Calculated properties

* aqueous cleavage of the B-O bond of [B(OH)F2-OSiH3]⁻ (a cluster model of borosilicate glass) by HF, 1 M etchant, +3 explicit H2O, dissociative route: ωB97M-V/C-PCM//B3LYP-D4 (remark: this method missed its lab check) Gibbs free energy of association of the separated reactants into the reactant complex at 25 °C 9.9 kJ/mol, Gibbs energy of the first transition state relative to the separated reactants (B-O breaks and H transfer, 25 °C) 64.8 kJ/mol, relative Gibbs free energy of the intermediate at 25 °C (bond broken and not replaced, separated reactants = 0) 59.9 kJ/mol, G_rel of the product complex (25 °C, reference: infinitely separated reactants) -1.9 kJ/mol
* loss of one H atom from adsorbed NH3 to the Mo(110) surface, leaving NH2* and H*, at a bromine precoverage of 3.6 atoms per nm², lateral cell area: 1.12 nm²: RPBE//rev-vdW-DF2 transition-state energy relative to the adsorbed reactant 0.86 eV, reverse activation energy relative to the separately adsorbed products 1.49 eV, transition-state energy relative to that on the clean surface, both referenced to the gas phase 0.06 eV
* wurtzite Al0.67Sc0.33N alloyed with Ca at 8.33% of the metal sites and O at 8.33% of the non-metal sites, fully relaxed, one Al28Sc16Ca4N44O4 SQS, uniform switching through the layered hexagonal (P6_3/mmc) structure: HSE06 on r2SCAN+rVV10 geometries (remark: not checked against measurements) polarization reversal barrier 99.1 meV per formula unit
* gaseous YCl3(OH2), name: aquatrichloroyttrium: B2GP-PLYP-D3(BJ)//ωB97X-D3(BJ) (remark: not checked against measurements) vertical IP 11.13 eV, adiabatic ionization energy 10.02 eV, EA_v 0.52 eV, EA (adiabatic) 0.77 eV, first VDE of the corresponding monoanion 1.44 eV
* amorphous InGaZnO4 (a-InGaZnO4), In atom (bonded to 5 O at 2.07 to 2.24 Å), pristine, quenched model 3: LAK on r2SCAN geometries (remark: such values missed their lab check, which had only other elements; a learned potential made the glass) ¹¹⁵In nuclear quadrupole coupling constant (C_Q) 276 MHz
* amorphous mixed oxide of indium, gallium and zinc in the atomic proportions 2:1:2, Zn atom (neighbours O at 1.93, 1.99 and 2.17 Å; H at 1.60 Å; nearest metal Ga at 2.82 Å; 1.6 Å from the defect) at an O vacancy holding one H (charge -1; as H on metal; the missing O was bonded to 2 In, 1 Ga and 1 Zn; nearest metals Zn at 1.9 Å, In at 2.0 Å, In at 2.5 Å, Ga at 2.6 Å and Zn at 3.2 Å): LAK ΔSCF on r2SCAN geometries (remark: not checked against measurements; a learned potential made the glass; metals trap two of the electrons, and in HSE06 such forms are almost never as stable as charge +1; without the cell's charged background, about 0.2 eV higher per unit of positive charge) ΔBE(Zn 2p) relative to the Zn mean in the defect-free film 0.55 eV
* amorphous Al2O3 with 7.2×10¹⁴ OH/cm², diethylzinc adsorbed, slab cell with a surface area of 1.11 nm²: transition-state theory on r2SCAN+rVV10 (remark: not checked against measurements; one patch of a glass that a learned potential made; the slab has a lower form) Arrhenius activation energy for molecular desorption (250 °C) 1.03 eV, log10(A_des / s⁻¹) for molecular desorption at 250 °C 17.3, log10 k_des (k_des in s⁻¹) for desorption of the intact molecule at 150 °C 5.1, log10 k_des (k_des in s⁻¹) for desorption of the intact molecule at 250 °C 7.4, log10 k_des (k_des in s⁻¹) for desorption of the intact molecule at 350 °C 9.0, log10 k_des (k_des in s⁻¹) for desorption of the intact molecule at 450 °C 10.1
* ilmenite-structured SrZrO3, sp. gr. R-3, zero applied stress: r2SCAN+rVV10 (remark: not checked against measurements; the ilmenite-type cell's phonons weren't tested) shortest crystallographic axis length 5.679 Å, length of the second-longest cell vector 5.679 Å, largest unit cell length 15.945 Å, cell volume per formula unit 74.23 Å^3, maximum ionic displacement relative to the ideal sites 0.10 Å
* bare TiN(100), reaction Ru(dmbd)(CO)3 → Ru(CO)3* + dmbd* (Ru(dmbd)(CO)3 = tricarbonyl(2,3-dimethylbutadiene)ruthenium) at a full inhibitor layer of aniline (bound by aniline → C6H6N* + ½ H2; 4.5 per nm²), 1.78 nm² cell: optB88-vdW//r2SCAN+rVV10 (remark: not checked against measurements; from a constrained structure, not a true saddle; its electronic state is in doubt; the inhibitors move aside, over an unknown barrier) energy barrier with respect to the adsorbed state 6.02 eV
* SiC [P63mc], 4H polytype, in tension along [10-11], other stresses relaxed: HSE06 on r2SCAN geometries (remark: on a coarse k-mesh that may miss the band edges) bandgap at the r2SCAN peak stress 1.12 eV
* (Be, H) co-doped anatase TiO2 (1 Be_Ti + 2 H_i in 8 f.u.), space group P1, fully optimized lattice, most stable atomic arrangement found, axes referred to ideal anatase with a ≤ b: LDA (remark: the same calculation in r2SCAN+rVV10 missed its lab check) soft TO mode frequency for E ∥ a 242 cm^-1, soft-mode frequency (E ∥ b) 229 cm^-1, soft-mode frequency along the c axis 287 cm^-1, fraction of the a-axis ionic permittivity due to the soft mode 0.12, soft-mode fraction of the ionic dielectric constant along b 0.25, fraction of the c-axis ionic permittivity due to the soft mode 0.17
* La,F-codoped monoclinic HfO2 (P21/c) with La on 12.5% of cation sites and F on 6.25% of anion sites, zero external stress, random alloy modelled by one Hf28La4O60F4 SQS: r2SCAN+rVV10 (remark: not checked against measurements) pseudocubic lattice parameter, shortest axis 5.210 Å, intermediate axis length of the pseudocubic unit cell 5.212 Å, longest pseudocubic lattice parameter 5.371 Å
* perovskite SrTiO3 with 4 Ba for Sr in 8 formula units, one quasi-random cell, (001) film at -2% biaxial strain, space group P42mc: r2SCAN+rVV10 (remark: not checked against measurements; for one orientation of the dopants) average length of the bonds to strontium 2.735 Å, minimum first-shell bond length R_min of Sr 2.645 Å, Sr effective coordination number 11.3, maximum displacement d_max of Sr from its ideal site 0.18 Å, average length of the bonds to barium 2.804 Å, minimum first-shell bond length R_min of Ba 2.732 Å
* porous organosilica glass (SiCOH) with Me/Si = 2/3 (simulation cell: Si27C18O45H54), reaction Si-CH3 + HF → Si-F + CH4 of one molecule with one Si-CH3 bond, for one representative 1.83 Å Si–C bond, attacked Si coordinated by 3 O and 1 C, leaving C by 3 H and 1 Si, at 110°, 110° and 112° to the breaking bond: PBE0-D3(BJ) on r2SCAN+rVV10 geometries (remark: barely checked against measurements; the glass is a bond-switching model; probably about 0.2 eV too low, to judge by coupled cluster on molecules) saddle-point energy (isolated molecule + pristine glass taken as zero) 1.59 eV, activation energy E_a from the lowest-energy pre-reaction state at the bond 1.98 eV
* zinc-blende InP [F-43m], interstitial As, in the growth that favours it most, with chemical potentials relative to the elements of -0.02 eV for As: r2SCAN+rVV10 with HSE06 band edges (remark: a lower state may be missing; not checked against measurements) formation energy (charge -1, Fermi level at VBM) 4.65 eV, formation energy (charge -2, Fermi level at VBM) 6.93 eV
* N on O's site in amorphous In-Zn oxide (In:Zn = 1:3), charge 0, with N bonded to Zn at 1.99 Å, In at 2.13 Å, In at 2.14 Å: r2SCAN (remark: a learned potential made the glass) Bader partial charge on that nitrogen -1.13 e
* amorphous mixed oxide of indium, gallium and zinc in the atomic proportions 1:4:1, In atom (bonded to 5 O; to 6 O without the defect; 2.61 Å from the defect) at an O vacancy (charge +2; the missing O was bonded to 2 In and 1 Ga; nearest metals Ga at 2.2 Å, In at 2.5 Å, In at 2.6 Å, Ga at 3.1 Å and In at 3.4 Å): LAK on r2SCAN geometries (remark: such values missed their lab check, which had only other elements; a learned potential made the glass) ¹¹⁵In nuclear quadrupole coupling constant (C_Q) -84 MHz
* bare Cu(111), RuO4 adsorbed on a full inhibitor layer of butylamine (bound by BuNH2 → C4H10N* + ½ H2; 6.1 per nm²), less one molecule per cell,, 1.48 nm² cell, gas at 10 Pa: transition-state theory on r2SCAN+rVV10 (remark: not checked against measurements; with estimated vibrations) common logarithm of the fraction of sites occupied by the intact molecule at equilibrium at 250 °C, disregarding reactions 0.0
* gaseous Hf(NMe2)3(NC4H8), NC4H8: pyrrolidino: PBE0-D3(BJ) permanent electric dipole moment 0.33 D, E_HOMO -5.72 eV, theoretical ΔE_HOMO-LUMO 5.41 eV, ZPE 950.1 kJ/mol, absolute entropy at 298 K (standard state) 657 J/(mol K), wavenumber of the strongest IR-active mode in the harmonic approximation 2964 cm^-1
* monoclinic HZO [Pc, #7], F_O-H_i pair, polar orthorhombic phase, Hf and Zr in alternate (001) planes, charge -1, spin 1/2, on the O site with 1 Hf and 2 Zr at a mean 2.11 Å, about C1 symmetry, nucleus: Zr with 1 H at 2.04 Å, 6 O at 2.06 to 2.55 Å and 1 F at 2.50 Å, 3.51 Å from the atom with the most spin: HSE06 (remark: hardly checked against measurements for such a metal; this charge is never the stable one; the orbital term is left out, and may be large; the isotropic part lacks core polarization) ⁹¹Zr anisotropic hyperfine coupling constant b (A∥ = a + 2b) -7.33 MHz
* the superlattice intrinsic stacking fault on (1 1 1) with displacement vector 1/3[-1 -1 2] in L12 Al3Sc: r2SCAN + Landauer transport (remark: this method missed its lab check on pure metals' clean boundaries) AR 0.622 fΩ m², mean electron reflection probability 25.3 %, Landauer–Büttiker conductance per unit area 0.4068 ×10¹⁵ S/m²
* gas-phase reaction Ni(thd)2 → Ni(thd) + thd, thd: 2,2,6,6-tetramethyl-3,5-heptanedionato: a collision-limit estimate on PBE0-D3(BJ) (remark: not checked against measurements; a ground state's spin is unsure) log10 k_∞ (s⁻¹), upper bound, 200 °C -19.1, log10 k_∞ (s⁻¹), upper bound, 300 °C -11.8, log10 k_∞ (s⁻¹), upper bound, 400 °C -6.6
* ScF3(100) at its fivefold site, reaction Sc* + 3 F* + SiI4(g) → Sc vacancy + ScF2I(g) + SiFI3(g) at a top Sc atom (originally bonded to 5 F), A = 1.62 nm² per surface cell: rev-vdW-DF2//r2SCAN+rVV10 (remark: r2SCAN+rVV10 missed its lab check on which materials etch; the vacancy's form may be peculiar to r2SCAN+rVV10) overall reaction energy per atom removed 4.79 eV
* missing O atom near the interface of amorphous HfO2 with amorphous In3GaZn2O8, within non-crystalline In3GaZn2O8, 2.9 Å from interface no. 1: r2SCAN (remark: one site in one model; one charge is only metastable; the glass itself may hold the carrier; includes a wider rearrangement of the stack; a lower structure may be missing; the same calculation in HSE06 missed its lab check) E(+2/0) − E_V, with E_V of amorphous In3GaZn2O8 1.75 eV
* amorphous Si52N56H16 (a model of Si-rich SiN:H at 13 at.% H concentration), one H2O molecule, guest stationary in the most stable position of one cell, its centre 2.38 Å from the nearest atom of the empty glass, nearest guest–host pair H–N at 2.06 Å: r2SCAN+rVV10 (remark: the glass is a bond-switching model; for the intact gas, which may also react with the glass) maximum guest harmonic frequency in the frozen-host approximation 3780 cm^-1, harmonic wavenumber ν̃ of the 2nd highest guest mode in a rigid glass matrix 3550 cm^-1, 3rd highest harmonic eigenfrequency of the guest with the glass immobilised 1600 cm^-1, rigid-host harmonic frequency ω of guest mode 4 (in descending order of frequency) 610 cm^-1, rigid-host harmonic frequency ω of guest mode 5 (in descending order of frequency) 340 cm^-1, rigid-host harmonic frequency ω of guest mode 6 (in descending order of frequency) 230 cm^-1
* bare W(110) surface, reaction [CH3S]* + Hf(NMe2)4 → NMe2* + [CH3S]Hf(NMe2)3 (Hf(NMe2)4 = tetrakis(dimethylamido)hafnium) at a full inhibitor layer of methanethiol (bound by MeSH → CH3S* + ½ H2; 8.1 per nm²), A = 1.48 nm², P = 10 Pa: transition-state theory on r2SCAN+rVV10 (remark: not checked against measurements; from a constrained structure, not a true saddle; with estimated vibrations) log10(A / s⁻¹) for the reaction from the adsorbed state at 250 °C 8.5, log10(k/s⁻¹) from the adsorbed state at 250 °C -43.3
* amorphous indium gallium oxide with an atomic In:Ga ratio of 1:1, O atom (bonded to 2 In and 1 Ga; 2.71 Å from the defect) at interstitial H (charge -1; as H on metal; nearest metals Ga at 1.6 Å, Ga at 2.5 Å, Ga at 2.5 Å, In at 2.9 Å and Ga at 3.2 Å): r2SCAN (remark: not checked against measurements; a learned potential made the glass; usually not the lowest form at this charge; without the cell's charged background, about 0.2 eV higher per unit of positive charge; with the core hole its sign may differ) initial-state O 1s core-level binding energy shift relative to the O average in the defect-free film -0.33 eV, initial-state O 1s core-level binding energy shift relative to the same atom in the defect-free structure -0.03 eV
* gas-phase reaction V(OiPr)4 + H2O → V(OH)(OiPr)3 + iPrOH: transition-state theory on PBE0-D3(BJ) (remark: not checked against measurements; the saddle lies below the separated products; the barrier from the reactants' complex may be much higher) log10 of the pseudo-first-order rate coefficient (s⁻¹) at 200 °C under 100 Pa of the co-reactant -0.4, log10 of the pseudo-first-order rate coefficient (s⁻¹) at 300 °C under 100 Pa of the co-reactant 0.0, log10 of the pseudo-first-order rate coefficient (s⁻¹) at 400 °C under 100 Pa of the co-reactant 0.3
* bixbyite In2O3 [Ia-3], vanadium (V, which isn't a vacancy) on In's site, on the In site with 6 O neighbours at a mean 2.19 Å, net spin 0 μB at charge +2 and 1 μB at charge +1: HSE06 (remark: the host also self-traps holes; such energies were too low in their lab check) E_em for hole capture at q = +1 (vertical, if radiative) 0.55 eV
* P21/c monoclinic ZrO2 with 6.25% Ga and 6.25% Sc cation-site substitution and 3.12% compensating O-site vacancies, zero external stress, random alloy modelled by one Zr28Ga2Sc2O62 SQS: r2SCAN+rVV10 (remark: not checked against measurements) VRH bulk modulus 175 GPa, shear modulus G (VRH) 85 GPa
* dissociative attachment process e + CrOBr3 → O⁻ + CrBr3 in the gas phase: PBE0-D3(BJ)//ωB97X-D3(BJ) (remark: not checked against measurements) E_th (thermochemical, 0 K) 2.37 eV
* bare Ru(0001) surface, H2O adsorbed on a full inhibitor layer of butanal (bound by butanal → C4H7O* + ½ H2; 3.8 per nm²), slab cell with a surface area of 1.57 nm²: optB88-vdW//r2SCAN+rVV10 (remark: r2SCAN+rVV10 missed its lab check on layers' densities and losses; includes a rearrangement of the surface) ΔE_ads for the molecularly adsorbed state (negative = stable) -0.35 eV